Ba-La-Ag compound Ba2LaAg in P4mm, tetragonal
functional: DFT-r2SCAN
total magnetic moment per atom: 0.00 Bohr magnetons per atom

sodium cadmium uranium chloride Na2CdUCl8 in P2/m, monoclinic
functional: r2SCAN+U
total magnetic moment per atom: 0.17 Bohr magnetons per atom